Computed values

Calculations on the Cuᵢ⁰ defect in Ta₂Hf₃S₅Se₅ in P3m1, trigonal (45-atom cell) with r2SCAN+D3(BJ) yield a greatest distance moved by any host atom of 0.075 Å.
Calculations on the CuPtMg₄(100) surface in I422, tetragonal (9.6 Å film) with HSE12s yield a DOS within ~0.2 eV of E_F of 0.369 states/eV per atom.